{"formula": "stack of SiO2 on 4H-SiC(1-100)", "case": "interface #1", "xc": "HISS", "remark": "one small model of the interface; the same calculation in HSE06 missed its lab check", "valence band offset (VBM of 4H-SiC less that of amorphous SiO2) [eV]": 2.48, "conduction band offset (CBM of amorphous SiO2 less that of 4H-SiC) [eV]": 2.39}
{"formula": "stack of orthorhombic HfO2(100) on amorphous Al2O3", "case": "interface #2", "xc": "hybrid DFT (HSE06)", "remark": "one small model of the interface; this method missed its lab check", "valence band offset (VBM of orthorhombic HfO2 less that of amorphous Al2O3) [eV]": -0.49, "conduction band offset (CBM of amorphous Al2O3 less that of orthorhombic HfO2) [eV]": -0.10}